{"compound": "monoclinic Ga7P2Sb5", "space_group": "Cm", "system": "zinc substituting for gallium (site 1 of 7), substitution level 1/21", "method": "DFT (PBEsol)", "ΔE_sub [eV]": 0.47}
{"compound": "monoclinic Ge4Si5Sn3", "space_group": "Cm", "system": "indium substituting for tin (next to 2 Ge, 1 Si and 1 Sn), substitution level 1/6", "method": "DFT-LDA", "remark": "doubtful: it includes the strain energy of another functional's geometry", "ΔE_sub [eV]": 0.18}